DFT results

LDA predicts that a neutral Ca antisite on the Sb site in CaSb in P63/mmc (32-atom cell, Sb-rich) (remark: doubtful: it includes the strain energy of another functional's geometry) has a defect formation enthalpy ΔHf of 2.30 eV.
PBEsol gives a neutral Se antisite on the Te site in Hg3SSeTe in Imm2 (30-atom cell, from the pure elements) a defect formation enthalpy ΔHf of -0.18 eV.
PBEsol predicts that MgZn3SeTe3 in Cm has a lattice constant a of 15.81 Å, a unit cell dimension b of 4.261 Å and a unit-cell edge length c of 7.402 Å.
vdW-DF-cx predicts that a nanosheet of Zr3S2Se4 has an E_vac − E_CBM of 5.22 eV.
HSE06 predicts that a Cd atom occupying a Pb lattice site (3-fold site) in minium (Pb3O4) (1 in 12) has an average of the 3 shortest interatomic distances from the doping site of 2.182 Å and a per-atom volume change ΔV/V0 of -4.104 %.
r2SCAN predicts that Zr8OsRu in P-1 has a vt (polycrystal) of 2.496 km/s and an elastic Debye temperature θD of 302.2 K.
MS-PBEl gives HfC in P63/mmc a D(E) averaged from about 0.4 eV below to about 0.4 eV above EF of 0.212 states/eV per atom.
LDA predicts that a Sb atom occupying a Mo lattice site (site 2 of 3) in TiMo3Se2Te6 in P3m1 (16.7% Sb) has a D(E) averaged from about 0.4 eV below to about 0.4 eV above EF of 0.345 states/eV per atom.
BEEF-vdW gives the TiCo2P2 (11-20) surface in P-3m1 (5.4 Å film) a D(E) averaged from about 0.2 eV below to about 0.2 eV above EF of 1.082 states/eV per atom.
r2SCAN predicts that a neutral Pd vacancy defect (site 1 of 5) in CrPd14Ga in P4/mmm (32-atom cell) has a mean radial shift ⟨Δr⟩ of the defect's first neighbours (negative if inward) of -0.038 Å and a displacement d_max of the most displaced host atom of 0.038 Å.
PBEsol predicts that the SrPdIn (10-10) surface in P-62m (19.6 Å film) has a surface formation energy of 0.84 J/m².
PBEsol predicts that the (100) surface of CaTiF6 in C2/m (8.2 Å film) has a surface formation energy of 0.25 J/m².